TiNbVN3 (space group P3m1) by DFT (PBE) -> electronic density of states near the Fermi level (within about 0.2 eV) 0.445 states/eV per atom
orthorhombic InAl3Sb4 (space group Amm2, #38), -1% uniaxial strain parallel to [001] by GLLB-SC -> mh* (harmonic average over directions) 0.168 m_0
trigonal Cd2SSe (space group P3m1, #156), pressure: 2 GPa by PBE+D4 -> calculated lowest direct band-gap energy E_dir 0.792 eV
copper(I) chloride (CuCl), two-dimensional crystal by DFT (PBE) (remark: without LO-TO splitting) -> highest-frequency Γ mode without LO–TO splitting 216 cm-1